Computed values

* K5GeAs3 [Pnma], (100) surface: the study of adsorption in HSE06+D4 (starting from r2SCAN's structures) adsorption energy of S by HSE06+D4 -1.45 eV
* ZnAlAsS(010) slab [Pca21]: the study of adsorption in HSE06+D4 (starting from r2SCAN's structures) adsorption energy of S by HSE06+D4 0.98 eV
* hexagonal Pd2Ge(11-21) slab [P-62m]: the study of adsorption in HSE06+D4 (starting from r2SCAN's structures) (remark: on one of two sides that nearly tie) adsorption energy of S by HSE06+D4 -1.22 eV, adsorption energy of H less that of S by HSE06+D4 0.54 eV
* Li3Pt3As2(110) slab [I213]: the study of adsorption in HSE06+D4 (starting from r2SCAN's structures) adsorption energy of S by HSE06+D4 -1.239 eV